First-principles data

formula & space group & case & theory & remark & result \\
\hline
bare Rh(111) & - & reaction BH3 → BH2* + H* (dissociative adsorption), 0.99 nm² cell & r2SCAN+rVV10 & not checked against measurements; other bonds change too; r2SCAN+rVV10's magnetism here may be an artefact & reaction energy relative to the separated reactants -3.09 eV \\
fluorinated monoclinic HfO2(001), with 7.6 bridging F per nm² & - & F atom (bonded to C; F-C 1.31 Å; one of 2 alike) of intact adsorbed hexafluoroacetylacetone (enol), coverage 0.95 per nm² & HSE06 ΔSCF on r2SCAN+rVV10 geometries & not checked against measurements; one of several forms of this termination; the surface is metastable, as it has a lower form; at best metastable, as a reacted form is lower & core-level F 1s binding-energy shift relative to F bonded to C in gaseous Hhfac, a mean over 3 such atoms -0.25 eV \\
interstitial H near the SiO$_2$/4H-SiC interfaces on both polar faces (model 3) & - & interface 1, 4H-SiC(0001) (Si face) against a-SiO$_2$, site 1.2 Å into the SiO$_2$, nearest neighbours 1 C for charge +1 and 1 Si for charge -1 & HSE & one site in one model; this method missed its lab check & vertical (+1 → 0) level relative to the valence band maximum of 4H-SiC 2.43 eV; Franck-Condon shift in the final state of the +1 → 0 charge transition 0.67 eV; vertical (0 → +1) level relative to the valence band maximum of 4H-SiC 0.87 eV; Franck-Condon shift in the final state of the 0 → +1 charge transition 0.89 eV; mass-weighted atomic displacement on charge capture or emission, ΔQ (+1/0) 1.9 amu^½ Å \\
amorphous Ga-Zn-O with Ga:Zn = 1:5 & - & Zn atom (bonded to 3 O and 1 H; to 4 O without the defect; 1.65 Å from the defect) at an O vacancy holding one H (charge -1; as H on metal; the missing O was bonded to 4 Zn; nearest metals Zn at 1.9 Å, Zn at 2.0 Å, Zn at 2.1 Å, Zn at 2.2 Å and Zn at 3.4 Å) & HSE06 on r2SCAN geometries & such values missed their lab check; a learned potential made the glass; it may ionize in a larger cell; metals trap two of the electrons, and in HSE06 such forms are almost never as stable as charge +1; the sign means little, as η is near 1 & ⁶⁷Zn quadrupolar coupling constant C_Q 15.1 MHz \\
low-density amorphous InGaZnO$_4$ (4.75 g/cm³) & - & O atom (bonded to 1 In, 1 Ga and 2 Zn; 3.19 Å from the defect) at two interstitial H from a split H2 (charge 0; as one H on metal and a hydroxyl; the metals nearest to either H are In at 1.7 Å, Zn at 2.4 Å, Zn at 2.4 Å, In at 2.8 Å and Zn at 3.4 Å) & HSE06 on r2SCAN geometries & such values missed their lab check; a learned potential made the glass; the structure isn't a minimum in HSE06 & NQCC C_Q for ¹⁷O -3.60 MHz \\
an O vacancy near the interface of HfO2/SiO2 on Si(110) & - & 0.8 Å into the amorphous SiO2 from interface 1, the upper (110) face of Si against SiO2, at a site bonded to 2 Si & HSE & one site in one model & net magnetic moment (spin only) in charge state +2 0.00 Bohr magnetons; closest Si–Si distance across the vacancy at charge +2 4.43 Å \\
anatase TiO2 with 1 In for Ti and 1 interstitial H in 16 formula units & - & lowest arrangement found, stress-free, space group Pm, the ideal anatase cell's axes a ≤ b & GGA-PBEsol & not checked against measurements; includes local shifts around the defects & average a-axis polar displacement of titanium atoms 0.018 Å; mean Ti polar displacement ⟨u$_b$⟩ 0.000 Å; average Ti polar off-centering along c 0.000 Å \\
cubic zinc selenide & - & nearest-neighbor In$_{\mathrm{Zn}}$–Li$_{\mathrm{Zn}}$ pair, charge 0, atom: Se with 2 Zn at 2.45 Å, 1 Li at 2.49 Å and 1 In at 2.55 Å, 2.5 Å from the defect & r²SCAN & - & ground-state q$_{Bader}$(Se) -0.86 e; Δq$_{Bader}$(Se) relative to the pristine bulk -0.06 e \\
bixbyite indium oxide & - & point defect F$_{\mathrm{i}}$, spin-polarized, total moment 1 μB at charge state 0 and 0 μB at charge state -1 & HISS & one vibration describes it poorly; such values missed their lab check & effective vibrational energy ħΩ of the charge 0 state along the 0/-1 configuration coordinate 22 meV; dimensionless Huang–Rhys coupling constant S for the defect relaxing in charge state -1 from its charge 0 geometry 61; effective vibrational energy ħΩ of the charge -1 state along the 0/-1 configuration coordinate 27 meV \\
one HF molecule on free-standing graphene with a six-atom pore (one ring) & - & in a dissociated chemisorbed configuration & HSE06-D3(BJ) on r2SCAN+rVV10 geometries & one such state, which may not be the lowest & maximum magnitude of an atomic moment opposed to the main moment, PAW-sphere integrated 0.57 Bohr magnetons; μ$_{max}$ (PAW sphere) 0.58 Bohr magnetons \\
the aqueous cleavage of the Ti-O bond of Ti(OH)3-OTi(OH)3 (a cluster model of TiO2) by F⁻ & - & 6 further explicit waters, etchant at 1 mol/L, a path on which the metal first binds the new group & ωB97M-V/C-PCM//B3LYP-D4 & this method missed its lab check; the metal has fewer neighbors than in many solids, so may react far more easily than its film; the metal may hold too few waters; ωB97M-V's barriers on metals are below measured ones; forms with a further bridge, which can be much lower, were left out & activation free energy at 25 °C (largest rise from the reactants or any earlier minimum) 37.6 kJ/mol; common logarithm of the transition-state theory (TST) rate per bond per second in 1 molar etchant at 25 °C 6.2 \\
a-InGaZnO (In:Ga:Zn = 1:3:2) & - & Ga atom (bonded to 4 O at 1.82 to 1.86 Å) (the highest in coupling of 3 such), quenched structure 8, no defects & LAK on r2SCAN geometries & such values missed their lab check; a learned potential made the glass & ⁷¹Ga quadrupole coupling C_Q (eQV_zz/h) 16.0 MHz \\
near-interface N vacancy in Al$_2$O$_3$/GaN(0001) & - & 0.9 Å inside GaN from interface 2, Al$_2$O$_3$/GaN on the (000$\bar{1}$) N face & HISS & one site in one model; a metastable level in HSE06; includes a wider rearrangement of the stack; the defect moves or rebonds away from this site; an unsure charge correction; the same calculation in HSE06 missed its lab check & energy of the +3/+2 transition level relative to the valence-band edge of GaN 2.79 eV \\
a-InGaZnO (In:Ga:Zn = 2:3:1) & - & O atom (bonded to 2 Ga and 1 Zn; 3.16 Å from the defect) at interstitial H (charge +1; as a hydroxyl; nearest metals Zn at 2.5 Å, In at 2.7 Å, Zn at 2.7 Å, In at 2.8 Å and Ga at 3.1 Å) & r²SCAN & such values missed their lab check; a learned potential made the glass; includes a lasting rearrangement of the glass & NQCC C_Q for ¹⁷O 4.51 MHz; asymmetry parameter of the nuclear quadrupole interaction 0.78 \\
alpha-gallium nitride & - & nearest-neighbor Sc$_{\mathrm{Ga}}$–N$_{\mathrm{i}}$ pair, charge 0, C1 but nearly Cs symmetry, atom: the defect's N, with 1 N, 1 Ga and 1 Sc as neighbours & r²SCAN & - & Einstein frequency along the stiffest axis (all other atoms fixed) 1046 cm-1; middle principal Einstein frequency of the atom with the rest of the lattice held fixed 654 cm-1; Einstein wavenumber along the softest principal axis (all other atoms fixed) 144 cm-1 \\
bond scission SiH$_3$CH$_3$* → SiH$_2$CH$_3$* + H* on Ru/Si-terminated CsCl-structure RuSi(110) bearing 3.1 coadsorbed PF$_3$ per nm² & - & periodic surface cell of 0.97 square nanometres & harmonic transition-state theory on r2SCAN+rVV10//rev-vdW-DF2 & the same calculation in rev-vdW-DF2 missed its lab check on clean surfaces' barriers & log10 of the site-normalized backward rate constant in s⁻¹ at unit coverages, 300 °C 9.1; base-10 logarithm of the reaction probability per incident gas molecule at 300 °C, if not blocked by the layer 0.0 \\
β-gallium oxide & C2/m, No. 12 & nearest-neighbor Fe$_{\mathrm{Ga}}$–S$_{\mathrm{O}}$ pair, lowest formation energy configuration for each q & HSE & the supercell may bias an open shell's anisotropy; not checked against measurements & hydrostatic strain-induced shift in formation energy for charge state q = 0 at ΔV/V = -1.5% 215 meV; hydrostatic strain-induced shift in formation energy for charge state q = 0 at ΔV/V = +1.5% -208 meV; strain-induced shift in formation energy under -2% in-plane biaxial strain on (001), charge state q = 0 267 meV; strain-induced shift in formation energy under +2% in-plane biaxial strain on (001), charge state q = 0 -255 meV; strain-induced shift in formation energy for charge state q = 0, uniaxial stress along [100], ε = -1% 10 meV; strain-induced shift in formation energy for charge state q = 0, uniaxial stress along [100], ε = +1% -10 meV \\
amorphous In-Ga-O with In:Ga = 3:1 & - & In atom (bonded to 6 O; 3.14 Å from the defect) at interstitial H (charge -1; as H on metal; nearest metals In at 1.8 Å, In at 1.9 Å, Ga at 2.8 Å, In at 3.1 Å and In at 3.4 Å) & r²SCAN & such values missed their lab check, which had only other elements; a learned potential made the glass; usually not the lowest form at this charge & C_Q (e²qQ/h) of ¹¹⁵In -122 MHz; asymmetry parameter of the nuclear quadrupole interaction 0.73 \\
silicon-rich amorphous SiN:H containing 13 at.% hydrogen (modeled as Si$_{52}$N$_{56}$H$_{16}$) & - & reaction Si-N + HCl → Si-Cl + H-N of one molecule with one Si-N bond, at one 1.73 Å bond picked as typical, with the attacked Si bonded to 1 H, 2 N and 1 Si, and the leaving N to 3 Si at angles of 108° and 127° to the bond, with the molecule beside it, before it reacts & r2SCAN+rVV10 & the glass is a bond-switching model & partial charge of the attacked silicon from Bader analysis 1.91 e; Bader charge on the leaving N atom -2.32 e; QTAIM charge of the molecule's Cl atom -0.42 e; Bader charge of the transferred hydrogen 0.36 e \\
MoN (molybdenum mononitride) & Pnma, No. 62 & interstitial fluorine (F$_{\mathrm{i}}$) diffusion, highest-energy transition state of 3D migration, F with 3 N and 4 Mo neighbors, host N off-site & r²SCAN & - & Bader charge on F -0.76 e; V$_{Bader}$(F) 7.2 Å^3 \\
substitutional vanadium on an tantalum site in a-Ta$_{50}$C$_{25}$N$_{25}$ & - & sample mean, one value per site & r²SCAN & a learned potential made the glass & Bader charge of V 1.22 e; atomic volume of V from Bader analysis 10.2 Å^3; V magmom 0.6 Bohr magnetons; shortest interatomic distance from V 1.99 Å \\
NH$_3$* dissociation into NH$_2$* + H* on ScSi(010) (Sc/Si termination, c < a < b setting) & - & - & harmonic transition-state theory on r2SCAN+rVV10//rev-vdW-DF2 & the same calculation in rev-vdW-DF2 missed its lab check on barriers & log10 of the forward rate constant in s⁻¹ at 200 °C 2.1; log10 of the forward rate constant in s⁻¹ at 300 °C 3.9; log10 of the forward rate constant in s⁻¹ at 400 °C 5.1; log10 of the site-normalized backward rate constant in s⁻¹ at unit coverages, 300 °C -3.0; base-10 logarithm of the reactive sticking coefficient at 300 °C -1.8 \\
cluster of 2 Sn atoms on a single layer of 1T-SnS$_2$ & - & unreacted with the surface & GGA-PBEsol & the same calculation in r2SCAN+rVV10 missed its lab check & energy of the heaped or upright form relative to the flat-lying form 1.45 eV \\
hexagonal molybdenum ditelluride & - & point defect Co$_{\mathrm{Mo}}$ & r2SCAN+rVV10 with HSE06 band edges & less sure for a partly filled d or f shell; this method missed its lab check & trap level E$_t$ − E$_v$ (+/0) 0.36 eV; trap depth E$_c$ − E$_t$ (+/0) 0.83 eV; trap level E$_t$ − E$_v$ (0/-) 0.81 eV; trap depth E$_c$ − E$_t$ (0/-) 0.38 eV \\